Computed values

We ran r2SCAN+U on CuTiO3 (space group Cc) (remark: not an altermagnet) and found that its maximum spin polarization of the current over all directions is 0.00 %, its largest altermagnetic splitting between spin-up and spin-down bands is 0.00 eV and its average AM spin splitting is 0.000 eV.
When α-NbO2 (space group I41/a) (element: Li) is calculated with r2SCAN, the specific capacity Q at full Li insertion is 53 mAh/g.
We ran r2SCAN+rVV10 on the (211) surface of CsBaBi (space group F-43m, cubic) (remark: perhaps lowered by a distortion) and found that its surface energy γ is 0.38 J/m^2.
When Ge6AsTe6Br3 (space group R3m, rhombohedral) is calculated with vdW-DF-cx, the E_f is -0.04 eV/atom.